{"formula": "Cs₂FeCuH₆", "sg": "P3̄m1", "xc": "r²SCAN", "largest atomic magnetic moment [Bohr magnetons]": 0.97, "saturation magnetisation μ_0M_s [T]": 0.00, "min(E_non-FM) − E_FM [meV per magnetic atom]": -12}
{"formula": "Mg₃SbO₆", "sg": "R3", "xc": "GGA-PBE", "net magnetization [μB/atom]": 0.1}
{"formula": "NdRh₆InB₂", "sg": "P4/mmm", "xc": "r²SCAN", "cell volume per atom [Å3/atom]": 15}
{"formula": "Mn₃Fe₂F₁₂", "sg": "R3̄c", "xc": "r2SCAN+U", "largest atomic magnetic moment [Bohr magnetons]": 4.06, "saturation magnetisation μ_0M_s [T]": 0.18, "min(E_non-FM) − E_FM [meV per magnetic atom]": -89}
{"formula": "gallium(III) bromide", "sg": "P2₁/c", "xc": "r2SCAN+D4", "net magnetization [μB/atom]": 0.0}
{"formula": "post-perovskite calcium iridate", "case": "spin-restricted", "xc": "r²SCAN", "calculated density [g/cc]": 8.27, "atomization energy per atom [eV per atom]": 5.43, "Fermi-level density of states [per eV per atom]": 0.70}
{"formula": "Cs2HgMnCl6", "sg": "Fm-3m", "xc": "r2SCAN+U", "calculated direct band gap [eV]": 1.04}
{"formula": "P4TeS4", "sg": "P1", "xc": "r2SCAN+D4", "net magnetization [μB/atom]": 0.0}